copper(II) niobate in C2/m, monoclinic by r²SCAN → band-gap shift per unit pressure -9.0 meV/GPa, calculated change in band gap per unit volumetric strain 1.04 eV, calculated dE_g^dir/d ln V 0.29 eV, logarithmic volume derivative of the magnetic moment 0.10, bulk modulus B 115 GPa
Tl2SrO4 in Pnma by r²SCAN → band-gap shift per unit pressure 34.1 meV/GPa, calculated change in band gap per unit volumetric strain -3.97 eV, calculated dE_g^dir/d ln V -3.97 eV, bulk modulus B 116 GPa